Computed values

ordered Hf$_{0.25}$Zr$_{0.75}$O$_{2}$ in No. 21 by r²SCAN → volume per atom 14.3 A^3/atom